DFT results

Formula; Space group; Functional; Isotropic shear modulus μ (Hill approximation) [GPa]; Polycrystalline Young's modulus (Hill) [GPa]; C11 [GPa]; C12 [GPa]; C13 [GPa]; C33 [GPa]
HgInTeI; P3m1; MACE-MPA-0+D3(BJ) (machine-learned potential); 9.26; 23.57; 39.61; 13.90; 9.39; 20.85